Relaxed structures from a DFT study of these cases:
- an N vacancy with added H near the interface of Al2O3 on GaN(0001)
- an N vacancy near the interface of Al2O3 on GaN(0001)

They can include metastable forms and reference structures, such as a clean host or a free molecule. Learned potentials proposed many of the starting structures, and made any amorphous part.

A periodic cell (Al52Ga75H5N74O79, charge +4), relaxed in r2SCAN:
285
Lattice="11.4785 0 0 -0.4415 11.47 0 -0.3313 -0.3754 23.6772" pbc="T T T"
N 3.48 0.918 0.004
N 7.904 5.525 0.034
N 8.782 2.483 0.128
N 2.572 4.034 0.115
N 0.845 10.118 0.064
N 6.581 0.204 0.247
N 0.378 1.72 0.213
N 10.994 4.809 0.17
N 4.791 6.287 0.179
N 7.008 8.58 0.155
N 3.95 9.384 0.214
N 1.72 7.09 0.266
N 10.09 7.856 0.289
N 9.203 10.914 0.307
Ga 5.21 1.519 0.698
Ga 2.197 2.219 0.724
Ga 7.402 3.772 0.691
Ga 10.511 3.031 0.801
Ga 4.361 4.496 0.772
Ga 1.266 5.277 0.827
Ga 9.608 6.04 0.817
Ga 6.597 6.783 0.78
Ga 3.517 7.596 0.832
Ga 0.378 8.389 0.849
Ga 5.716 9.86 0.836
Ga 2.593 10.657 0.764
Ga 11.009 11.371 0.819
Ga 8.339 0.757 0.863
Ga 8.726 9.108 0.892
N 5.202 1.498 2.682
N 2.122 2.253 2.693
N 10.512 3.021 2.749
N 7.409 3.783 2.69
N 4.323 4.539 2.729
N 6.545 6.836 2.742
N 2.556 10.676 2.727
N 11.407 -0.041 2.763
N 8.302 0.741 2.792
N 1.239 5.317 2.764
N 9.619 6.068 2.764
N 3.451 7.61 2.771
N 0.364 8.383 2.786
N 8.736 9.139 2.817
N 5.667 9.905 2.772
Ga 3.445 0.994 3.345
Ga 5.653 3.27 3.342
Ga 6.52 0.237 3.365
Ga 0.363 1.751 3.372
Ga 8.731 2.535 3.375
Ga 2.56 4.03 3.358
Ga 10.946 4.806 3.384
Ga 7.851 5.552 3.371
Ga 4.778 6.322 3.359
Ga 1.683 7.099 3.392
Ga 10.063 7.853 3.389
Ga 6.968 8.618 3.405
Ga 3.886 9.411 3.362
Ga 0.806 10.169 3.401
Ga 9.187 10.933 3.4
N 6.499 0.251 5.322
N 3.407 1.016 5.316
N 0.329 1.768 5.348
N 8.713 2.538 5.342
N 5.623 3.297 5.311
N 2.522 4.061 5.325
N 10.92 4.827 5.346
N 7.836 5.586 5.335
N 4.747 6.354 5.325
N 10.037 7.872 5.348
N 3.856 9.433 5.323
N 1.646 7.117 5.353
N 6.949 8.654 5.358
N 0.764 10.183 5.359
N 9.16 10.945 5.366
Ga 5.173 1.519 5.937
Ga 4.291 4.567 5.922
Ga 6.514 6.865 5.945
Ga 3.423 7.645 5.908
Ga 0.31 8.397 5.947
Ga 5.622 9.943 5.944
Ga 2.532 10.707 5.942
Ga 11.359 -0.011 5.976
Ga 8.259 0.751 5.952
Ga 2.092 2.289 5.96
Ga 10.475 3.049 5.955
Ga 7.38 3.81 5.95
Ga 1.198 5.329 5.954
Ga 9.593 6.096 5.974
Ga 8.721 9.151 5.967
N 8.228 0.752 7.93
N 5.135 1.537 7.898
N 10.452 3.071 7.931
N 7.354 3.827 7.916
N 4.25 4.594 7.892
N 6.493 6.899 7.91
N 3.39 7.674 7.88
N 0.285 8.407 7.925
N 8.714 9.152 7.941
N 5.596 9.972 7.91
N 2.497 10.729 7.91
N 11.335 -0.003 7.981
N 2.06 2.334 7.954
N 1.156 5.368 7.956
N 9.572 6.114 7.952
Ga 4.714 6.383 8.434
Ga 1.63 7.163 8.411
Ga 3.381 1.039 8.533
Ga 0.292 1.809 8.516
Ga 8.678 2.541 8.512
Ga 5.575 3.316 8.496
Ga 7.799 5.613 8.54
Ga 6.921 8.701 8.51
Ga 3.832 9.462 8.488
Ga 0.759 10.165 8.524
Ga 9.092 10.939 8.531
Ga 6.446 0.286 8.564
Ga 2.497 4.13 8.558
Ga 10.867 4.845 8.587
Ga 10.025 7.878 8.606
N 5.529 3.342 10.448
N 4.666 6.417 10.377
O 1.659 7.232 10.414
N 6.377 0.338 10.549
N 3.313 1.064 10.508
N 0.261 1.791 10.54
N 8.66 2.543 10.458
N 7.745 5.631 10.519
N 6.893 8.755 10.468
N 3.779 9.474 10.453
N 0.733 10.13 10.523
N 2.444 4.236 10.598
N 10.841 4.842 10.611
N 10.03 7.848 10.6
N 9.085 10.925 10.556
Ga 11.312 -0.035 10.819
Ga 7.314 3.814 11.009
Ga 6.405 6.947 10.974
Ga 3.451 7.703 10.985
Ga 2.032 2.383 11.062
Ga 10.374 3.034 11.125
Ga 4.289 4.668 11.053
Ga 8.657 9.124 11.143
Ga 5.545 10.01 11.12
Ga 2.472 10.737 11.097
Ga 8.176 0.779 11.163
Ga 5.035 1.622 11.175
Ga 1.069 5.5 11.179
Ga 9.489 6.085 11.283
Ga 0.209 8.423 11.408
O 0.596 6.675 12.629
H 8.198 0.732 12.7
O 7.235 3.373 12.826
O 6.215 7.338 12.771
O 1.814 2.563 12.903
O 4.733 4.835 12.869
O 3.559 7.461 12.928
O 5.117 9.996 12.922
O 4.555 2.072 13.024
O 8.741 8.642 13.003
O 2.42 10.763 12.982
O 10.248 2.829 13.066
O 8.995 5.988 13.108
O -0.027 9.456 13.081
H 2.77 7.822 13.361
Al 7.738 7.262 13.608
Al 5.596 3.394 13.67
Al 0.329 2.362 13.841
Al 8.578 2.773 13.851
Al 5.143 8.396 13.887
O 0.037 0.574 14.011
Al 0.942 10.741 13.999
Al 3.95 10.891 14.036
Al 10.117 8.926 14.083
Al 3.029 2.369 14.244
Al 3.89 5.743 14.158
Al 0.444 6.383 14.389
O 8.599 1.207 14.747
O 11.03 4.911 14.83
O 2.226 6.138 14.808
Al 9.205 5.445 14.893
O 6.711 8.671 14.869
O 3.148 0.738 15.013
O 3.968 3.888 14.961
O 10.537 7.489 15.021
O 3.984 9.338 14.988
O 6.408 2.816 15.128
O 7.619 6.283 15.106
O 4.956 6.78 15.087
O 5.496 0.302 15.158
Al 10.119 0.369 15.178
O 9.344 10.119 15.155
O 1.379 2.627 15.274
O 8.674 3.807 15.267
Al 6.993 1.034 15.563
O 0.968 10.128 15.578
Al 7.828 9.563 15.927
Al 6.477 7.269 16.065
Al 4.247 0.701 16.424
O 10.681 1.264 16.585
Al 7.381 3.467 16.618
Al -0.312 4.874 16.62
Al 2.32 6.406 16.608
O 7.177 11.001 16.584
Al 4.42 3.964 16.711
Al 4.029 9.088 16.72
Al 0.861 1.952 16.803
O 9.579 5.724 16.832
O 0.629 6.275 16.878
O 2.52 8.133 16.933
O 8.162 8.123 16.855
Al 9.85 7.505 17.041
Al 1.078 9.278 17.032
O 6.857 1.8 17.197
O 4.063 2.29 17.247
O 5.386 8.04 17.328
O 6.04 4.494 17.351
O 3.271 5.157 17.415
O 0.048 3.405 17.495
O -0.596 8.892 17.453
O 4.006 10.738 17.476
O 8.736 3.624 17.868
Al 9.895 2.304 17.951
Al 7.371 0.42 18.094
O 1.787 1.267 18.091
O 8.867 1.019 18.638
O 1.7 9.861 18.608
Al 9.113 5.262 18.676
O 9.802 7.123 18.897
Al 3.453 2.293 18.981
Al 5.159 7.675 19.069
Al 10.365 9.272 19.137
O 6.016 10.9 19.239
Al 1.675 -0.043 19.323
O 2.217 3.618 19.311
Al 5.957 4.655 19.258
O 10.813 4.921 19.342
O -0.483 10.962 19.332
Al 3.016 5.278 19.392
O 4.722 6.007 19.375
O 1.759 6.599 19.421
O 3.843 8.807 19.411
O 8.786 10.05 19.4
Al 4.198 10.65 19.418
O 10.85 2.079 19.484
Al 0.416 3.487 19.499
O 4.883 3.272 19.642
O 3.536 0.612 19.668
O 7.614 5.184 19.676
Al 2.03 8.399 19.693
Al 10.057 0.448 19.772
Al -0.123 6.616 19.79
O 6.572 8.144 19.921
Al 7.184 9.739 19.896
O 0.179 8.429 20.077
O 1.678 -0.263 21.194
O 6.804 2.1 21.322
O 0.614 3.683 21.343
O 3.13 5.12 21.29
O 9.404 0.639 21.434
O 4.07 10.605 21.356
O 5.872 4.786 21.49
O 10.803 6.285 21.519
O 2.106 8.644 21.491
O 3.488 2.31 21.577
Al 5.313 2.946 21.6
O 9.04 3.858 21.578
Al 3.27 0.473 21.732
Al 7.676 5.145 21.663
O 8.078 6.939 21.706
O 4.895 7.642 21.732
O 7.297 9.789 21.659
O 10.11 9.275 21.751
Al 0.549 9.602 21.812
Al 8.405 2.144 21.926
Al 2.316 3.655 21.926
Al 6.693 8.091 21.899
Al 10.661 4.527 21.994
Al 4.543 5.903 22.006
Al 3.731 8.998 22.049
Al 9.693 7.531 22.139
Al 8.83 10.48 22.174
H 6.283 -0.202 22.902
H 0.02 1.322 22.869
H 1.387 6.742 22.923
N 5.315 2.898 23.657

A periodic cell (Al52Ga75H5N74O79, charge +3, net moment 1 μB), relaxed in r2SCAN:
285
Lattice="11.4785 0 0 -0.4415 11.47 0 -0.3313 -0.3754 23.6772" pbc="T T T"
N 7.865 5.512 0.042
N 8.747 2.474 0.123
N 2.534 4.019 0.091
N 0.806 10.104 0.056
N 6.545 0.187 0.24
N 0.343 1.707 0.204
N 10.96 4.803 0.152
N 4.757 6.276 0.184
N 6.966 8.57 0.158
N 3.906 9.371 0.203
N 1.687 7.075 0.269
N 10.047 7.852 0.306
N 9.164 10.916 0.285
Ga 5.168 1.499 0.68
Ga 2.165 2.208 0.71
Ga 7.361 3.755 0.687
Ga 10.48 3.024 0.787
Ga 4.321 4.479 0.762
Ga 1.233 5.257 0.819
Ga 9.575 6.024 0.816
Ga 6.563 6.767 0.783
Ga 3.485 7.582 0.833
Ga 0.346 8.372 0.846
Ga 5.673 9.844 0.831
Ga 2.555 10.642 0.758
Ga 10.973 11.356 0.808
Ga 8.304 0.749 0.859
Ga 8.687 9.11 0.888
N 5.187 1.464 2.673
N 2.112 2.221 2.685
N 10.502 2.991 2.74
N 7.397 3.749 2.69
N 4.309 4.506 2.728
N 6.532 6.804 2.747
N 2.544 10.643 2.724
N 8.289 0.713 2.788
N 1.229 5.28 2.764
N 9.61 6.033 2.767
N 3.439 7.578 2.774
N 0.353 8.348 2.785
N 8.722 9.113 2.814
N 5.65 9.874 2.77
N 10.953 11.396 2.754
Ga 3.435 0.96 3.343
Ga 5.643 3.233 3.339
Ga 6.508 0.204 3.365
Ga 0.354 1.719 3.365
Ga 8.726 2.503 3.378
Ga 2.551 3.993 3.365
Ga 10.939 4.769 3.391
Ga 7.841 5.517 3.371
Ga 4.766 6.287 3.363
Ga 1.673 7.061 3.396
Ga 10.052 7.822 3.388
Ga 6.956 8.588 3.406
Ga 3.874 9.376 3.369
Ga 0.795 10.133 3.399
Ga 9.176 10.904 3.399
N 6.513 0.202 5.322
N 3.421 0.965 5.314
N 0.343 1.718 5.337
N 8.736 2.49 5.348
N 5.64 3.245 5.312
N 2.536 4.003 5.34
N 7.847 5.535 5.336
N 4.755 6.304 5.332
N 10.049 7.822 5.349
N 3.868 9.375 5.332
N 10.935 4.77 5.358
N 1.659 7.059 5.36
N 6.958 8.605 5.357
N 0.778 10.127 5.353
N 9.173 10.898 5.356
Ga 5.188 1.465 5.944
Ga 4.311 4.513 5.931
Ga 6.528 6.815 5.949
Ga 3.433 7.588 5.93
Ga 2.545 10.654 5.947
Ga 11.377 -0.062 5.974
Ga 8.278 0.7 5.96
Ga 2.101 2.223 5.976
Ga 10.502 2.987 5.983
Ga 7.401 3.756 5.958
Ga 1.215 5.273 5.971
Ga 9.607 6.041 5.976
Ga 0.327 8.342 5.955
Ga 8.734 9.107 5.968
Ga 5.636 9.894 5.953
N -0.098 -0.078 7.942
N 8.274 0.69 7.928
N 5.176 1.468 7.904
N 7.402 3.759 7.924
N 4.299 4.526 7.901
N 6.528 6.833 7.91
N 3.414 7.596 7.917
N 0.324 8.329 7.932
N 8.746 9.099 7.932
N 5.629 9.909 7.917
N 2.535 10.659 7.905
N 2.089 2.235 7.969
N 10.514 2.988 7.971
N 1.2 5.286 7.985
N 9.606 6.037 7.953
Ga 8.728 2.469 8.535
Ga 5.627 3.242 8.504
Ga 2.55 4.022 8.549
Ga 4.761 6.316 8.466
Ga 1.652 7.082 8.451
Ga 6.959 8.636 8.518
Ga 3.864 9.399 8.501
Ga 0.789 10.107 8.532
Ga 6.501 0.225 8.576
Ga 3.429 0.956 8.553
Ga 0.33 1.682 8.598
Ga 10.904 4.776 8.607
Ga 7.831 5.548 8.553
Ga 10.047 7.814 8.589
Ga 9.164 10.889 8.553
N 4.735 6.344 10.415
N 3.405 0.955 10.533
N 8.738 2.47 10.482
N 5.615 3.258 10.454
N 7.791 5.556 10.529
N 6.942 8.676 10.464
N 3.836 9.395 10.46
N 0.823 10.033 10.477
N 9.166 10.88 10.511
N 6.459 0.275 10.561
N 0.325 1.627 10.624
N 2.559 4.056 10.562
O 1.674 7.081 10.553
N 10.058 7.782 10.557
N 10.888 4.78 10.663
Ga 7.392 3.735 11.027
Ga 3.501 7.629 10.994
Ga 2.103 2.232 11.101
Ga 10.465 2.927 11.145
Ga 4.377 4.574 11.052
Ga 6.482 6.882 11.062
Ga 8.713 9.113 11.106
Ga 5.612 9.944 11.109
Ga 2.527 10.639 11.132
Ga 8.271 0.691 11.192
Ga 5.116 1.55 11.203
Ga 1.195 5.246 11.196
Ga -0.549 11.232 11.169
Ga 9.5 6.06 11.302
Ga 0.229 8.398 11.33
H 8.351 0.63 12.731
O 4.908 4.823 12.848
O 6.423 7.359 12.845
O -0.281 10.233 12.836
O 1.928 2.443 12.949
O 7.34 3.312 12.85
O 3.684 7.485 12.925
O 8.924 8.866 12.931
O 5.203 9.972 12.905
O 4.646 2.082 13.048
O 2.478 10.733 13.034
O 10.402 2.838 13.091
O 8.948 6.099 13.134
O 0.249 7.696 13.106
H 2.961 7.946 13.381
Al 5.713 3.375 13.71
Al 7.992 7.579 13.681
Al 0.455 2.406 13.922
Al 8.741 2.877 13.881
Al 0.808 6.238 13.88
Al 5.274 8.398 13.887
Al 0.968 10.843 14.033
Al 4.047 10.918 14.041
Al 4.074 5.719 14.123
Al 10.397 9.04 14.089
Al 3.128 2.334 14.319
O 0.201 0.72 14.397
O 2.384 6.071 14.681
O 8.662 1.357 14.823
O -0.303 5.268 14.79
Al 9.34 5.733 14.902
O 6.889 8.593 14.874
O 5.619 0.429 14.986
O 4.111 3.894 14.953
O 4.165 9.392 14.994
O 3.236 0.689 15.107
O 8.951 4.019 15.148
O 5.001 6.832 15.09
O 9.594 7.627 15.093
O 6.606 2.989 15.232
O 0.601 9.554 15.195
O 9.401 10.235 15.178
Al 10.141 0.477 15.306
O 1.501 2.799 15.32
Al 7.042 1.167 15.61
O 7.492 5.948 15.594
Al 7.93 9.61 15.938
Al 6.462 7.29 16.178
Al 7.461 4.227 16.285
Al 4.565 0.842 16.508
Al 2.434 6.527 16.452
Al -0.137 5.219 16.588
O 7.263 11.071 16.553
O 10.644 1.529 16.656
Al 4.066 9.185 16.718
Al 4.355 4.019 16.75
O 0.72 6.727 16.756
O 2.61 8.227 16.784
Al 0.854 2.212 16.859
O 9.718 5.831 16.918
Al 0.913 8.925 16.854
Al 9.562 7.607 17.096
O 7.915 8.247 17.082
O 6.193 1.446 17.217
O 3.843 2.398 17.228
O 5.941 4.566 17.377
O 3.182 5.24 17.375
O 5.308 8.052 17.366
O 10.687 8.938 17.416
O 0.206 3.754 17.483
O 4.026 10.781 17.483
O 8.567 3.789 17.718
Al 9.646 2.429 17.889
Al 7.189 0.352 18.076
O 1.646 1.423 18.197
O 1.522 9.808 18.419
O 8.632 1.145 18.584
Al 9.069 5.326 18.706
Al 3.343 2.319 18.977
O 9.671 7.179 18.972
Al 5.069 7.688 19.094
Al 10.321 9.397 19.101
Al 1.608 -0.055 19.216
Al 5.896 4.649 19.235
O 5.966 10.814 19.276
O -0.58 11.093 19.268
O 10.642 2.241 19.366
Al 0.343 3.558 19.443
O 2.171 3.696 19.362
O 10.711 4.981 19.444
Al 2.918 5.351 19.399
O 4.635 6.014 19.396
O 1.643 6.653 19.414
O 3.742 8.835 19.406
O 8.724 10.148 19.37
Al 4.157 10.662 19.412
O 3.458 0.591 19.613
Al 1.933 8.456 19.645
Al 9.918 0.556 19.672
O 4.831 3.259 19.653
O 7.553 5.182 19.695
Al -0.23 6.692 19.833
O 6.509 8.104 19.939
Al 7.162 9.681 19.878
O 0.093 8.515 20.062
O 1.617 -0.298 21.126
O 6.753 2.1 21.328
O 0.541 3.657 21.322
O 3.042 5.164 21.311
O 9.35 0.677 21.384
O 4.006 10.612 21.35
O 3.415 2.296 21.548
O 5.808 4.786 21.505
O 2.037 8.64 21.465
Al 5.255 2.941 21.566
O 8.982 3.872 21.588
O 10.777 6.338 21.567
O 7.276 9.766 21.642
Al 3.191 0.46 21.696
Al 7.614 5.144 21.662
O 8.027 6.933 21.725
O 4.832 7.647 21.733
O 10.052 9.291 21.759
Al 0.488 9.598 21.797
Al 8.356 2.16 21.921
Al 2.25 3.657 21.884
Al 6.638 8.084 21.903
Al 10.612 4.545 21.962
Al 4.482 5.905 22.006
Al 3.66 8.998 22.031
Al 8.788 10.513 22.142
Al 9.628 7.553 22.16
H 6.25 -0.22 22.896
H -0.014 1.314 22.86
H 1.356 6.724 22.925
N 5.271 2.88 23.65
N 3.1 0.524 23.66

A periodic cell (Al52Ga75H5N74O79, charge +4), relaxed in r2SCAN:
285
Lattice="11.4785 0 0 -0.4415 11.47 0 -0.3313 -0.3754 23.6772" pbc="T T T"
N 7.872 5.511 0.041
N 8.755 2.47 0.12
N 2.54 4.022 0.1
N 0.814 10.096 0.054
N 6.556 0.185 0.242
N 0.352 1.703 0.206
N 10.965 4.801 0.159
N 4.763 6.275 0.179
N 6.977 8.566 0.159
N 3.919 9.369 0.213
N 1.695 7.072 0.276
N 10.057 7.848 0.312
N 9.174 10.909 0.291
Ga 5.183 1.5 0.685
Ga 2.174 2.207 0.713
Ga 7.372 3.753 0.684
Ga 10.486 3.019 0.786
Ga 4.33 4.479 0.763
Ga 1.238 5.256 0.826
Ga 9.581 6.021 0.819
Ga 6.57 6.765 0.781
Ga 3.493 7.58 0.836
Ga 5.687 9.842 0.835
Ga 2.563 10.641 0.756
Ga 10.983 11.352 0.806
Ga 8.314 0.746 0.859
Ga 0.355 8.369 0.851
Ga 8.695 9.105 0.892
N 5.196 1.461 2.675
N 2.119 2.22 2.689
N 10.507 2.989 2.743
N 7.405 3.747 2.689
N 4.315 4.504 2.731
N 6.539 6.803 2.746
N 2.549 10.641 2.723
N 8.296 0.71 2.789
N 1.233 5.278 2.774
N 9.615 6.031 2.773
N 3.443 7.576 2.78
N 0.36 8.346 2.792
N 8.727 9.111 2.819
N 5.658 9.872 2.774
N 10.96 11.393 2.753
Ga 3.443 0.956 3.34
Ga 5.651 3.23 3.334
Ga 6.516 0.203 3.366
Ga 0.359 1.714 3.36
Ga 8.73 2.499 3.376
Ga 2.557 3.99 3.362
Ga 10.942 4.765 3.39
Ga 7.844 5.514 3.367
Ga 4.774 6.286 3.357
Ga 1.678 7.06 3.397
Ga 10.056 7.821 3.385
Ga 6.962 8.586 3.407
Ga 3.88 9.378 3.365
Ga 0.802 10.134 3.397
Ga 9.183 10.902 3.399
N 6.517 0.2 5.325
N 3.427 0.959 5.313
N 0.345 1.712 5.334
N 8.736 2.485 5.348
N 5.645 3.239 5.308
N 2.538 4 5.348
N 7.848 5.532 5.335
N 4.763 6.303 5.328
N 10.05 7.823 5.349
N 3.872 9.379 5.331
N 10.937 4.767 5.371
N 1.661 7.057 5.377
N 6.964 8.605 5.363
N 0.782 10.13 5.354
N 9.177 10.897 5.36
Ga 5.191 1.462 5.942
Ga 4.323 4.51 5.911
Ga 6.534 6.816 5.945
Ga 3.446 7.593 5.91
Ga 0.322 8.351 5.944
Ga 11.379 -0.065 5.978
Ga 8.28 0.695 5.962
Ga 2.102 2.21 5.963
Ga 10.5 2.974 5.971
Ga 7.403 3.752 5.951
Ga 1.217 5.266 5.957
Ga 9.603 6.047 5.964
Ga 8.738 9.11 5.971
Ga 5.64 9.895 5.951
Ga 2.547 10.652 5.951
N 8.272 0.682 7.936
N 5.173 1.465 7.907
N 7.403 3.758 7.921
N 4.312 4.522 7.88
N 9.596 6.049 7.947
N 6.529 6.837 7.913
N 3.425 7.603 7.901
N 0.317 8.339 7.929
N 8.755 9.101 7.942
N 5.632 9.91 7.919
N 2.532 10.655 7.915
N -0.096 -0.079 7.951
N 2.085 2.219 7.955
N 10.506 2.971 7.964
N 1.2 5.28 8.05
Ga 4.758 6.313 8.441
Ga 1.662 7.108 8.368
Ga 8.717 2.461 8.532
Ga 5.631 3.237 8.501
Ga 2.586 3.983 8.5
Ga 7.826 5.545 8.545
Ga 6.967 8.644 8.511
Ga 3.869 9.403 8.501
Ga 6.497 0.223 8.581
Ga 3.427 0.952 8.558
Ga 0.331 1.677 8.604
Ga 10.855 4.757 8.554
Ga 10.051 7.817 8.598
Ga 0.786 10.109 8.553
Ga 9.17 10.892 8.567
N 4.719 6.34 10.384
N 3.386 0.966 10.539
N 8.724 2.474 10.477
N 5.604 3.261 10.451
N 2.579 4.038 10.537
N 7.794 5.557 10.529
N 6.96 8.684 10.465
N 3.838 9.393 10.462
N 0.815 10.019 10.504
N 9.175 10.889 10.534
N 6.445 0.277 10.573
N 0.321 1.634 10.627
O 1.673 7.069 10.591
N 10.081 7.783 10.581
N 10.863 4.779 10.663
Ga 1.182 5.244 10.743
Ga 7.378 3.734 11.026
Ga 6.464 6.882 10.993
Ga 3.512 7.63 11
Ga 2.086 2.235 11.136
Ga 10.449 2.914 11.149
Ga 4.379 4.582 11.055
Ga 8.735 9.121 11.109
Ga 5.613 9.941 11.115
Ga 2.525 10.64 11.132
Ga 8.261 0.695 11.19
Ga 5.096 1.558 11.215
Ga -0.537 11.242 11.215
Ga 9.498 6.07 11.303
Ga 0.26 8.38 11.377
H 8.329 0.662 12.731
O 6.33 7.347 12.778
O 7.287 3.327 12.851
O 4.838 4.842 12.854
O 3.649 7.477 12.92
O 5.213 9.943 12.92
O -0.241 10.359 12.908
O 4.587 2.114 13.047
O 1.864 2.556 12.97
O 8.945 8.845 12.962
O 2.509 10.768 13.014
O 10.327 2.854 13.066
O 8.91 6.143 13.151
O 0.314 7.785 13.176
H 2.845 7.819 13.347
Al 7.88 7.577 13.545
Al 5.654 3.402 13.716
Al 8.678 2.834 13.865
Al 5.214 8.357 13.887
Al 0.386 2.568 13.96
Al 4.042 10.864 14.016
Al 3.977 5.749 14.12
Al 10.466 9.112 14.053
Al 1.066 11.053 14.118
Al 3.065 2.382 14.332
O 0.168 0.853 14.409
Al 0.485 6.696 14.589
O -0.345 5.115 14.71
O 2.321 6.196 14.684
O 8.61 1.319 14.824
O 6.914 8.551 14.824
Al 9.323 5.668 14.871
O 5.501 0.462 14.984
O 4.062 3.916 14.959
O 4.149 9.366 15.014
O 3.059 0.691 15.085
O 8.924 3.959 15.149
O 5.005 6.814 15.073
O 10.134 7.547 15.126
O 6.559 2.98 15.228
O 9.428 10.217 15.179
Al 10.128 0.482 15.286
O 0.72 9.757 15.272
O 1.462 2.871 15.374
Al 6.977 1.147 15.596
O 7.533 5.93 15.55
Al 7.939 9.6 15.907
Al 6.504 7.26 16.144
Al 7.456 4.194 16.289
Al 4.506 0.832 16.519
Al -0.195 5.01 16.518
O 0.695 6.534 16.515
Al 2.443 6.517 16.473
O 7.187 11.018 16.513
O 10.617 1.452 16.691
Al 4.355 4.017 16.749
Al 4.064 9.149 16.742
Al 0.827 2.134 16.863
O 9.732 5.784 16.918
O 2.545 8.229 16.863
O 8.076 8.181 16.944
Al 1.016 9.259 16.934
Al 9.759 7.587 17.046
O 6.159 1.418 17.209
O 3.818 2.393 17.215
O 5.364 8.044 17.344
O 5.948 4.575 17.362
O 3.194 5.238 17.39
O 0.106 3.636 17.523
O 10.834 8.944 17.459
O 3.985 10.766 17.468
O 8.56 3.761 17.723
Al 9.652 2.406 17.913
Al 7.172 0.325 18.054
O 1.633 1.402 18.219
O 1.607 9.909 18.517
O 8.618 1.108 18.565
Al 9.083 5.32 18.687
O 9.751 7.215 18.942
Al 3.342 2.33 18.982
Al 5.103 7.679 19.085
Al 10.309 9.335 19.14
Al 5.906 4.657 19.235
Al 1.586 -0.012 19.313
O 2.151 3.694 19.349
O 8.708 10.116 19.334
O 5.944 10.8 19.26
O -0.587 11.049 19.324
O 10.615 2.203 19.414
Al 2.927 5.34 19.392
O 4.646 6.017 19.391
O 1.648 6.652 19.356
O 3.77 8.819 19.374
Al 4.132 10.661 19.41
Al 0.322 3.524 19.471
O 10.716 4.974 19.45
O 3.47 0.622 19.641
O 4.822 3.279 19.634
Al 9.893 0.512 19.671
O 7.568 5.197 19.68
Al 1.964 8.452 19.653
Al -0.198 6.681 19.842
O 6.538 8.098 19.93
Al 7.149 9.693 19.889
O 0.138 8.513 20.089
O 1.626 -0.275 21.175
O 6.755 2.11 21.318
O 0.545 3.648 21.335
O 3.041 5.172 21.301
O 4.008 10.606 21.344
O 9.324 0.652 21.38
O 5.816 4.789 21.493
O 2.07 8.636 21.467
O 3.429 2.315 21.562
Al 5.26 2.948 21.571
O 8.987 3.87 21.588
O 10.793 6.333 21.571
O 7.271 9.765 21.647
Al 3.215 0.474 21.713
Al 7.624 5.141 21.66
O 8.043 6.928 21.723
O 4.85 7.649 21.729
O 10.049 9.28 21.741
Al 0.505 9.589 21.795
Al 8.358 2.152 21.915
Al 2.255 3.666 21.896
Al 6.654 8.077 21.905
Al 10.615 4.54 21.97
Al 4.488 5.909 21.999
Al 3.683 8.999 22.046
Al 9.641 7.545 22.167
Al 8.788 10.502 22.152
H 6.261 -0.223 22.898
H 0 1.31 22.862
H 1.363 6.72 22.933
N 3.116 0.527 23.669
N 5.281 2.881 23.653
